Within Boltzmann equation in r2SCAN, AgAlO2 [P63/mmc] is found to have a relative coherence contribution to the lattice thermal conductivity at 300 K (BTE, r2SCAN) of 0.49 %, an anisotropy factor κ_lat(max)/κ_lat(min) at T = 300 K from the BTE with the r2SCAN meta-GGA of 1.16, a smallest principal value of the lattice thermal conductivity tensor at 300 K from the Boltzmann transport equation with r²SCAN of 38.79 W m⁻¹ K⁻¹, an average phonon linewidth-to-frequency ratio at 300 K from the Boltzmann transport equation with r2SCAN of 0.84 %, a r2SCAN BTE lattice thermal conductivity at 300 K, averaged over x, y and z of 42.87 W m⁻¹ K⁻¹ and a r2SCAN orientationally averaged lattice thermal conductivity κ_lat for 50 nm grains at 300 K of 21.5 W m⁻¹ K⁻¹.

Within r2SCAN+rVV10, Hf3SnO8 [P1] is found to have a shear elastic modulus of 92 GPa and an E of 242 GPa.